When the reaction SiH3N(CH3)2* → N(CH3)2* + SiH3* on Ni/Si-terminated NiSi(111) precovered with 1.9 acac per nm² (1.54 nm² cell, acac: acetylacetonate) is calculated with r2SCAN+rVV10//rev-vdW-DF2 (remark: the same calculation in rev-vdW-DF2 missed its lab check on clean surfaces' barriers; an adsorbed state may be short-lived; no saddle, and the path may rise further), the forward barrier on the proposed reaction coordinate, measured from the adsorbed reactant is 0.59 eV.